First-principles data

Tl2CSe3 (space group C2/c)
functional: PBEsol
formation energy: 0.12 eV/atom

AgTaSe3 (space group Cmcm)
functional: r2SCAN
formation energy: -0.61 eV/atom

La-Sc-Cu-Ni compound LaScCu2Ni2 (space group P-3m1)
functional: vdW-DF-cx
remark: doubtful: it includes the strain energy of another functional's geometry
formation energy: -0.24 eV/atom

SiO2 (space group C2/m)
functional: r2SCAN+D3(BJ)
formation energy: -3.00 eV/atom
expt.: SiO2 (low quartz (α-quartz), P3121): formation enthalpy = -910.9 kJ/mol, or -3.147 eV/atom (298 K)

Sc3BiTe2 (space group Immm)
functional: vdW-DF3-opt2
formation energy: -1.03 eV/atom

Ba-Ca-Zn compound BaCa4Zn (space group P4/mmm)
functional: PBEsol
formation energy: -0.04 eV/atom

Sr-Zn compound Sr3Zn11 (space group Immm)
functional: HSE06
formation energy: -0.18 eV/atom

Sr-Ag-Al-Ga compound SrAgAl3Ga3 (space group P4mm)
functional: LDA
remark: doubtful: it includes the strain energy of another functional's geometry
formation energy: -0.27 eV/atom

Cr3CN (space group Cmcm)
functional: BEEF-vdW
formation energy: -0.22 eV/atom

Hf2TaS4Se2 (space group C2/m)
functional: PET-OMAD-S (machine-learned potential)
remark: doubtful: it includes the strain energy of another functional's geometry
formation energy: -1.31 eV/atom

In3GaAl6As6Sb4 (space group C2)
functional: r2SCAN
formation energy: -0.37 eV/atom

TiTaNi2Si4 (space group Pmm2)
functional: PBEsol
formation energy: -0.48 eV/atom

HfPt4S4Se6 (space group Cm)
functional: optB88-vdW
remark: doubtful: it includes the strain energy of another functional's geometry
formation energy: -0.63 eV/atom

Hf3Ta3Zr2V (space group R3)
functional: vdW-DF3-opt1
formation energy: 0.10 eV/atom

α-SnO (space group P4/nmm), 2D sheet, 1-layer-thick film
functional: SevenNet-0 (machine-learned potential)
remark: doubtful: it includes the strain energy of another functional's geometry
formation energy: -1.30 eV/atom

In5P3Sb2 (space group C2)
functional: PET-OMAD-S (machine-learned potential)
formation energy: -0.13 eV/atom

alpha-MgCl2 (space group R-3m)
functional: PET-OMat-S+D3(BJ) (machine-learned potential)
formation energy: -2.15 eV/atom
expt.: formation enthalpy = -641.32 kJ/mol (298.15 K)

Ta-V-Fe compound Ta2VFe (space group P4/mmm)
functional: PET-OMat-S (machine-learned potential)
formation energy: -0.12 eV/atom

CoCu2Al4 (space group C2/m)
functional: MACE-MPA-0 (machine-learned potential)
formation energy: -0.14 eV/atom

Ti5Si2N3 (space group Immm)
functional: PBEsol
formation energy: -1.26 eV/atom

V-Cr-Ru compound VCrRu10 (space group P1)
functional: MACE-MPA-0 (machine-learned potential)
formation energy: -0.03 eV/atom

Cu-Al-Zn-Ga compound Cu10Al3ZnGa2 (space group Amm2)
functional: r2SCAN
remark: doubtful: it includes the strain energy of another functional's geometry
formation energy: -0.15 eV/atom

Ta4Mo3 (space group C2/m)
functional: vdW-DF3-opt1
remark: doubtful: it includes the strain energy of another functional's geometry
formation energy: -0.17 eV/atom

MnSeF (space group P3m1)
functional: r2SCAN+rVV10
formation energy: -1.59 eV/atom